At the DFT (r2SCAN) level, FeCo3N in Pm-3m shows a net magnetic moment of 1.6 μB per atom.
According to DFT (r2SCAN), Hf3Zr3NiSn2 in P-62m has a field gradient Vzz (Sn) of 12.3 ×10²¹ V/m² and a field gradient's asymmetry (Sn) of 0.00.
According to DFT (r2SCAN), RuW2Se4 in P-1 has an electron density of states mass of 1.9 m_e, an effective density of conduction states at 300 K of 6.7e+19 per cm³, a distance to the next conduction band of 0.34 eV, a hole mass of 0.93 m_e, a hole density of states mass of 1.5 m_e and an effective density of valence states at 300 K of 4.5e+19 per cm³.
At the DFT (r2SCAN) level, Sr3PdIn3Ge2 in P-62m shows a permittivity at 633 nm (ε1) of -2.9 and a permittivity at 633 nm (ε2) of 26.
At the DFT (r2SCAN) level, Ba$_{3}$N$_{6}$Si$_{2}$Sr$_{2}$ in #15 shows an electron density of states mass of 0.54 m_e, an effective density of conduction states at 300 K of 9.9e+18 per cm³, a distance to the next conduction band of 0.45 eV, a hole mass of 1.8 m_e, a hole density of states mass of 2.8 m_e and an effective density of valence states at 300 K of 1.2e+20 per cm³.
At the DFT (r2SCAN) level, Fe$_{3}$RhTa$_{2}$ in #194 shows an interband ε2 (3 eV) of 19 and an interband ε2 (5 eV) of 10.
At the r²SCAN+U shifted to the HSE06 gap level, Be$_{2}$F$_{6}$Mn in #15 shows a refractive index at long wavelengths of 1.38, an electronic permittivity of 1.90, a refractive index at 589 nm of 1.38, a birefringence at long wavelengths of 0.006, a birefringence at 589 nm of 0.006 and a Abbe number of 110.
At the r²SCAN+rVV10 level, S$_{8}$Sb$_{3}$Ta in #166 shows a permittivity at 633 nm (ε1) of 5.5 and a permittivity at 633 nm (ε2) of 3.9.